ωB97M(2)//PBE0-D3(BJ) run on gas-phase reaction Sn(NEtMe)2 → SnH(NEtMe) + MeN=CHMe (remark: not checked against measurements) finished: HTS − H_reactants at 298 K, single step = 135.8 kJ mol⁻¹
LAK on r2SCAN geometries run on amorphous Ga-Zn oxide (Ga:Zn = 2:1), Ga atom (bonded to 4 O; 3.25 Å from the defect) at interstitial H (charge -1; as a hydroxyl; nearest metals Ga at 2.5 Å, Ga at 2.5 Å, Zn at 2.9 Å, Ga at 3.0 Å and Ga at 3.2 Å) (remark: such values missed their lab check; a learned potential made the glass; metals trap two of the electrons, and in HSE06 such forms are almost never as stable as charge +1; includes a lasting rearrangement of the glass) finished: nuclear quadrupole coupling constant C_Q of ⁷¹Ga = 18.8 MHz
r2SCAN+rVV10 run on clean (111) facet of Pt, reaction Ru(tmm)(CO)3 → Ru(tmm)(CO)2* + CO* (Ru(tmm)(CO)3 = tricarbonyl(trimethylenemethane)ruthenium) at a full inhibitor layer of ethanol (bound by EtOH → C2H5O* + ½ H2; 4.2 per nm²), 1.67 nm² cell (remark: the reference layer relaxed to a lower form) finished: dTS(Ru–C), reacting atoms = 2.61 Å, dTS(Ru–Pt), reacting atoms = 2.62 Å, dTS(C–Pt), reacting atoms = 1.86 Å
ωB97M-V//ωB97X-D3(BJ) run on the gas-phase dissociative electron attachment e⁻ + RuF3(NH2) → RuF3⁻ + NH2 (remark: not checked against measurements; a ground state's spin is unsure) finished: thermodynamic threshold (T = 0 K) = -0.71 eV
RPBE//r2SCAN+rVV10 run on SiO₂(101) surface in the α-cristobalite phase with a silanol number of 4.9 OH/nm² (single silanols), etch step (*CH2)SiF2(CH3) + HF(g) + NH3(g) → *CH3 + NH3(g) + SiF3(CH3)(g) (HF breaking the last Si-C back bond, with NH3 as the proton's relay), 1.63 nm² cell (remark: not checked against measurements; a lower adsorbed state, with the proton already passed, may exist) finished: total binding energy of the two coadsorbed reactants relative to the free molecules and surface (negative if bound) = -0.89 eV
r2SCAN with HSE06 band edges run on cubic strontium titanium trioxide, Al(Sr) center, in the growth that favours it most, with chemical potentials relative to the elements of -1.8 eV for Al and -2.83 eV for Sr (remark: not checked against measurements) finished: formation energy in the +1 charge state with the Fermi level at the valence band maximum = -1.22 eV, midgap formation energy = 0.44 eV
PBEsol ΔSCF on r2SCAN+rVV10 geometries run on clean (110)-oriented RuAl surface, F atom (bonded to Al and Ru of the surface; one of 2 alike) of reacted NF3 (split into N (on Al and Ru) and 3 × F (on Al and Ru)), coverage 1.00 per nm² (remark: not checked against measurements; other products may be lower) finished: F 1s XPS chemical shift referenced to F bonded to N in the free NF₃ molecule after addition of the adsorbate-free surface's work function = -5.86 eV
r2SCAN meta-GGA run on wurtzite AlN (space group P63mc), Y on Al's site finished: unpaired electron number in the q = +1 state = 1, unpaired electron number in the q = 0 state = 0.0